VNaO2 [C2/m, monoclinic]; DFT (PBEsol); volume: 10.0 Å³/atom
hcp Hf [P63/mmc], -0.75% biaxial strain in the (10-10) plane; PET-OMAD-S (machine-learned potential) (remark: without LO-TO splitting); highest zone-center phonon frequency: 120 cm-1